Simulation summary

crystal	space group	functional	C_abs/V of a small sphere in water (400–700 nm) [μm²/μm³]	C_abs/V of a small sphere in water (700–1350 nm) [μm²/μm³]
Sr2CuSn6	Amm2	DFT-r2SCAN	20	3.6
FeRu2O6	P4_2/mnm	r2SCAN+U	15	4.6
Y2ZrRu3	Cmmm	DFT-r2SCAN	15	7.7
ScNbGe	P4/nmm	DFT-r2SCAN	12	4.6
ScZnAl2	P4/mmm	DFT-r2SCAN	12	5.9
La3RuIn3Ge2	P-62m	DFT-r2SCAN	9.8	3.6
CaPd12B4	Im-3	DFT-r2SCAN	19	5.5
La2In8Al	P4/mmm	DFT-r2SCAN	16	3.0
ZrVP	P4/nmm	DFT-r2SCAN	13	4.7
Sc5WRu6	Cmmm	DFT-r2SCAN	11	6.6
MoPt2-type WPt2	-	DFT-r2SCAN	8.3	3.2
Zr5Ru4Pd	P4/mmm	DFT-r2SCAN	12	5.0